Simulation summary

cubic Cr3Ge [Pm-3n]
functional: r2SCAN+rVV10+SOC
average DOS within approximately ±0.4 eV of the Fermi level: 0.709 states/eV per atom

Co2Ni3 [C2/m]
functional: hybrid DFT (HSE06)
remark: doubtful: the cell isn't fully relaxed
average DOS within approximately ±0.4 eV of the Fermi level: 0.348 states/eV per atom
spin polarization P close to the Fermi level: -39.37 %
maximum spin magnetic moment on a single atom: 2.127 Bohr magnetons

tetragonal FeCo2PtNi4 [P4mm], neutral Ni_Pt defect, 32-atom supercell
functional: DFT (r2SCAN)
average DOS within approximately ±0.4 eV of the Fermi level: 0.841 states/eV per atom
spin polarization P close to the Fermi level: -65.51 %
total spin magnetic moment of the cell: 40.28 Bohr magnetons
maximum spin magnetic moment on a single atom: 3.119 Bohr magnetons

trigonal K3Ta2PbO9 [P-3m1], neutral Pb_Ta defect, 30-atom supercell
functional: DFT-LDA
average DOS within approximately ±0.4 eV of the Fermi level: 0.559 states/eV per atom

orthorhombic SrCaGaSi [Amm2], Ta_Ca defect, site fraction 1/7
functional: DFT-LDA
average DOS within approximately ±0.4 eV of the Fermi level: 0.524 states/eV per atom

tetragonal Pt6CuIn [P4/mmm]
functional: DFT (r2SCAN)
remark: doubtful: the average over energy may be far from the value at the Fermi level itself, and can even change the other way
average DOS within approximately ±0.4 eV of the Fermi level: 0.791 states/eV per atom

monoclinic Hf5TiCN5 [Pm], neutral C_N defect (site 4 of 5), 24-atom supercell
functional: r2SCAN+SOC
average DOS within approximately ±0.4 eV of the Fermi level: 0.283 states/eV per atom

theta-TaN, Pd_Ta defect, 25% Pd-doped
functional: DFT (PBEsol)
average DOS within approximately ±0.4 eV of the Fermi level: 0.332 states/eV per atom